[scalar-relativistic LDA] nitrogen–chlorine neutral-atom pair in isolation, lowest electronic state found, head-on collision, by centre-of-mass energy (remark: not checked against measurements): internuclear separation at closest approach for E = 1000 eV = 0.322 Å, internuclear separation at closest approach for E = 3000 eV = 0.1925 Å
[scalar-relativistic LDA] an isolated pair of neutral Fe and W atoms, lowest electronic state found, head-on collision, by centre-of-mass energy (remark: not checked against measurements; lacks spin-orbit coupling, which matters here): internuclear separation at closest approach for E = 1 eV = 1.501 Å, internuclear separation at closest approach for E = 3 eV = 1.461 Å, internuclear separation at closest approach for E = 10 eV = 1.367 Å, internuclear separation at closest approach for E = 30 eV = 1.229 Å, internuclear separation at closest approach for E = 100 eV = 1.032 Å